Simulation summary

Calculations on the (311) surface of Ga8BiAs7 (F-43m) with r²SCAN yield a specific surface energy of 0.74 J m⁻².

With Boltzmann equation in the hybrid HSE06, we obtain for hexagonal LuGaO3 (P63cm, hexagonal) (temperature: 300) an average lattice thermal conductivity at 300 K from the Boltzmann transport equation (HSE06) of 13.74 W/m·K, a HSE06 lattice thermal conductivity along the least conductive direction at 300 K of 12.83 W/m·K, a highest-to-lowest directional ratio of lattice thermal conductivity κl at 300 K obtained by solving the BTE with HSE06 of 1.21, a mean relative phonon linewidth at 300 K (BTE, HSE06) of 2.10 % and a proportion of lattice thermal conductivity due to interband phonon tunnelling at 300 K (Boltzmann transport, HSE06) of 4.00 %.

Calculations on orthorhombic LiY6Ni2 (Immm, orthorhombic) with r²SCAN yield a formation energy from the elements of -0.15 eV atom⁻¹.

Calculations on A15 Zr3Sn (Pm-3n, cubic) with r2SCAN, with independent particles yield a thin-film extinction coefficient (k) at λ = 193 nm of 2.19 and a refractive index n of the film at 193 nm of 1.81.

Calculations on vanadium dioxide(B) with HSE06 yield a calculated direct gap Eg^dir of 1.31 eV.

Calculations on orthorhombic SrGaO(BO3) (Ccc2, orthorhombic) with Boltzmann equation in the hybrid HSE06 yield a proportion of lattice thermal conductivity due to interband phonon tunnelling at 300 K (Boltzmann transport, HSE06) of 24.83 %, a highest-to-lowest directional ratio of lattice thermal conductivity κl at 300 K obtained by solving the BTE with HSE06 of 1.96, a HSE06 lattice thermal conductivity along the least conductive direction at 300 K of 1.16 W/m·K, a mean relative phonon linewidth at 300 K (BTE, HSE06) of 3.67 % and an average lattice thermal conductivity at 300 K from the Boltzmann transport equation (HSE06) of 1.66 W/m·K.

With DD-RSH-CAM with spin-orbit coupling, we obtain for HfTiO4 (P21212) a calculated Eg of 5.39 eV. Experiment gives HfTiO4 (orthorhombic, Pbcn) an optical gap of 3.42 eV (nanostructure, nanocrystalline sputtered film, allowed indirect transition, optical transmission).

With r²SCAN, we obtain for orthorhombic La5Si3N9 (Cmce, orthorhombic) a G-modulus of 80 GPa and a Young's modulus of 202 GPa.

Calculations on cubic CaCuSn (F-43m, cubic) with r²SCAN yield a compression modulus of 56 GPa.

With Boltzmann equation in r2SCAN+U, we obtain for Mg11Mn2O13 (Immm) (remark: without scattering by spins) a r2SCAN+U direction-averaged lattice thermal conductivity κL at 300 K of 18.7 W/m·K.

Calculations on rhombohedral Ho2GeBr2 (R-3m, rhombohedral) with HSE06 (remark: with a gap too narrow to bar tunnelling) yield a NMOS DIBL of 96 mV/V and an n-FET subthreshold swing of 76 mV per decade.

Calculations on monoclinic Cu2Al2TeSe3 (C2, monoclinic) with PBEsol, with HSE06's band energies yield a percentage of hole resistivity due to acoustic phonon scattering (rounded to the nearest 5%) of 5 %, a momentum relaxation time τm for holes of 65 fs, a μp along the axis of maximum hole mobility, from full matrix elements of 220 cm2/V·s, an absolute value of the Seebeck coefficient S at p = 10¹⁸ cm⁻³ (p-type, same model) of 420 μV/K, a HSE06 valence-band density-of-states mass of 0.70 m₀ and a hole mobility weighted by the density-of-states effective mass to the power 3/2 of 88 cm2/V·s.